{"formula": "Li2Al2CrSbO8", "sg": "Cm", "xc": "HSE", "calculated band gap [eV]": 4.3}
{"formula": "Sc7GeS5", "sg": "Cmcm", "xc": "r²SCAN", "calculated band gap [eV]": 0.0}
{"formula": "monoclinic Ba3Ge2P4", "sg": "C2/c, monoclinic", "xc": "HSE", "calculated band gap [eV]": 1.1}
{"formula": "Mg2PdSn", "sg": "P63/mmc", "xc": "r²SCAN", "calculated band gap [eV]": 0.0}
{"formula": "Ca2Cr2N3", "sg": "C2/m", "xc": "r²SCAN", "calculated band gap [eV]": 0.0}
{"formula": "monoclinic C12H13N3O6", "sg": "P2_1, monoclinic", "xc": "HSE", "calculated band gap [eV]": 3.1}
{"formula": "orthorhombic AsPS3", "sg": "Ima2, orthorhombic", "xc": "HSE", "calculated band gap [eV]": 2.5}
{"formula": "tetragonal IrRuSnO6", "sg": "P4_2nm, tetragonal", "xc": "r²SCAN", "calculated band gap [eV]": 0.2}
{"formula": "Ba2CaPd3Bi4", "sg": "P-4m2", "xc": "r2SCAN+rVV10", "calculated band gap [eV]": 0.0}
{"formula": "orthorhombic Ir3Co", "sg": "Pmm2, orthorhombic", "xc": "r²SCAN", "calculated band gap [eV]": 0.0}
{"formula": "rhombohedral FeNaO3", "sg": "R-3, rhombohedral", "xc": "HSE", "calculated band gap [eV]": 2.6}
{"formula": "trigonal CdLiKSe2", "sg": "P3m1, trigonal", "xc": "HSE", "calculated band gap [eV]": 2.1}
{"formula": "monoclinic Ba7B4Se13", "sg": "C2/c, monoclinic", "xc": "HSE", "calculated band gap [eV]": 2.9}
{"formula": "orthorhombic Ni2Tl3F7", "sg": "Cmmm, orthorhombic", "xc": "HSE", "calculated band gap [eV]": 4.0}
{"formula": "Rb2Na3InO4", "sg": "Pnnm", "xc": "r²SCAN", "calculated band gap [eV]": 2.6}
{"formula": "monoclinic BiAgO2", "sg": "P2_1/m, monoclinic", "xc": "HSE", "calculated band gap [eV]": 2.2}